YbIrSi (#62)
functional: r2SCAN
Yb 5d PDOS at E_F (states/eV/Yb atom): 0.32
Yb 4f PDOS at E_F (states/eV/Yb atom): 3.60
Ir 5d PDOS at E_F (states/eV/Ir atom): 0.33
Si 3p PDOS at E_F (states/eV/Si atom): 0.27